r²SCAN predicts that a neutral Ga-on-Zn antisite (14-fold site) in Pd4Zn2GaSn (space group P4/mmm) (32-atom cell, from the pure elements) has a formation energy of 0.24 eV.